| Crystal | Symmetry | Theory | Result |
|---|---|---|---|
| Ag$_{2}$CuCdBr$_{6}$ | P1 | r2SCAN+rVV10 | ΔH$_{f}$ -0.6 eV/atom |
| AgAlSnSe$_{4}$ | I-4 | r2SCAN+rVV10 | effective mass of electrons in the (001) plane 0.18 m0; electron effective mass along the c axis 0.34 m0 |
| C12H8N2NaO8P | P-1 | r2SCAN+rVV10 | N 2p PDOS per atom integrated over occupied states 1.9; normalized first moment of the occupied N 2p projected density of states about the VBM -7.60 eV; H 1s PDOS per atom integrated over occupied states 0.7; normalized first moment of the occupied H 1s projected density of states about the VBM -5.57 eV |
| Bi$_{3}$AlSe$_{6}$ | Cmc2$_{1}$ | r2SCAN shifted to the HSE06 gap+SOC | refractive index extrapolated to infinite wavelength 3.96; electronic dielectric constant 15.7; optical constant n at 589 nm 4.46; optical anisotropy Δn in the long-wavelength limit 0.201; Δn at 589 nm 0.345; threshold energy for direct absorption of 1 per micrometer 1.26 eV |
| PdCu$_{2}$Zn | P4/mmm | r2SCAN | Re(ε) at 633 nm -14; absorptive part ε$_{2}$ of the complex permittivity for 633 nm light 18 |
| Hf$_{2}$TiPd$_{4}$P$_{4}$ | Pm | r2SCAN | atomic volume 16 Å³/atom |
| LiEuP$_{3}$O$_{9}$ | P-1 | r2SCAN | O 2p PDOS per atom integrated over occupied states 4.6; normalized first moment of the occupied O 2p projected density of states about the VBM -7.80 eV |
| Cu$_{2}$CrCl$_{6}$ | P-1 | r2SCAN+U+rVV10 | Cu magnetic moment -0.34 Bohr magnetons; Cr magnetic moment 2.75 Bohr magnetons |